Computed values

Crystal  Space group  System  Theory  Cleavage energy Ecl [J m-2]
Hf3Ti2Se10  C2/m  sheet, 2 layers  rVV10  0.4
ZrPt2S2Se4  Cm  sheet, 4 layers  PET-MAD-S 1.6+D3(BJ) (machine-learned potential)  0.5
AgAuCl4  C2/c  sheet, 2 layers  HSE06+D3  0.2
AsSe2  #12  two-dimensional (2D) nanosheet, 1L  rVV10  0.4
ZrV2SnSe8  C2  sheet, 1 layer  rVV10  0.4
12H-CdI2  #164  two-dimensional (2D) nanosheet, 1L  rev-vdW-DF2  0.2
Ge6SnSe8  R-3  sheet, 2 layers  rVV10  0.4
Hf3S2SeTe3  Cm  sheet, 1 layer  r²SCAN+D3(BJ)  0.3
MnAsSe4  #12  two-dimensional (2D) nanosheet, 2-layer slab  DFT (LDA)  0.3
Hf2TiS4Se2  #12  two-dimensional (2D) nanosheet, 2-layer slab  HSE06+D3  0.3
Hf2ZrSnS8  #6  two-dimensional (2D) nanosheet, 2-layer slab  PET-OMAD-S+D3(BJ) (machine-learned potential)  0.6
ZrSnS3Se  #31  two-dimensional (2D) nanosheet, 3-layer slab  rVV10  0.4
Hf3Ti2Se8Te2  #8  two-dimensional (2D) nanosheet, 2-layer slab  rVV10  0.4
HfZrS2Se2  #12  two-dimensional (2D) nanosheet, 2-layer slab  PET-OMAD-S+D3(BJ) (machine-learned potential)  0.7
ScGe2Sb3Te8  #8  two-dimensional (2D) nanosheet, 2-layer slab  r²SCAN+rVV10  0.3
δ-GaSe  P63mc  sheet, 2 layers  r²SCAN+D3(BJ)  0.3